Computed values

Ga adatom defect in free-standing monolayer GaSe; HSE06 (remark: such values missed their lab check); (+1/0) donor level above the valence band 2.21 eV; (+1/0) donor level below the conduction band 0.64 eV; defect level ε(+1/0) with respect to the vacuum level -4.10 eV; (0/-1) acceptor level above the valence band 2.27 eV; (0/-1) acceptor level below the conduction band 0.58 eV; defect level ε(0/-1) with respect to the vacuum level -4.04 eV
(2×1)-reconstructed Ge(100) surface with each dimer atom capped by a single Br, etch step (*Ge)2GeBr2 + HF(g) → (*Ge)GeBr2F + *GeH (HF breaking the Ge-Ge back bond; once the site has reacted with 1 Br2), 1.28 nm² supercell; r2SCAN+rVV10 (remark: this method missed its lab check on barriers; a barrierless path may exist; a higher saddle may lie on the way; includes the strain of a crowded layer; other bonds change too; the saddle covers only a later part of the step); E<sub>a</sub> (from the adsorbed state) 0.86 eV; energy of the transition state with respect to the infinitely separated reactants 0.57 eV; overall forward barrier (maximum energy rise between any two states in reaction order) 0.86 eV